Calculated properties

r2SCAN+U predicts that Mn2ZrSnO6 in R3 has a Sn 5p orbital occupancy per atom of 0.9, a Sn 5p-band center vs. VBM (occupied states) of -5.02 eV, an O 2p orbital occupancy per atom of 5.1 and an O 2p-band center vs. VBM (occupied states) of -3.31 eV.
r2SCAN+U+rVV10 predicts that RbSr3Cu4Cl12 in R32 has a calculated energy gap E_g in the insulating spin channel of 3.97 eV.
r2SCAN + spin-orbit coupling gives C2H7GdO8S in P-1 a magnetization due to electron spin of 0.47 T.
r2SCAN predicts that Zr4RhPt in I422 has a reflectivity (450 nm) of 52 %, a reflectivity (550 nm) of 58 %, a reflectivity (633 nm) of 59 % and a reflectivity (650 nm) of 59 %.
r2SCAN+rVV10 gives LaAuSbS in R-3m a D(E_F) of 0.26 per eV per atom.
r2SCAN+rVV10 predicts that C11H11BrN2O2S in P-1 has an electron band mass of 5.90 m₀.
r2SCAN predicts that Li2EuMg2Ge2 in R-3m has a calculated electronic band gap of 0.0 eV.
r2SCAN+rVV10 predicts that Ba4SeS3 in Cmmm has a dE_g/dP of -35.7 meV/GPa, a calculated band gap volume deformation potential of 1.61 eV, a calculated direct band gap deformation potential ∂E_g,dir/∂ln V of 1.61 eV and a bulk modulus under hydrostatic loading of 45.0 GPa.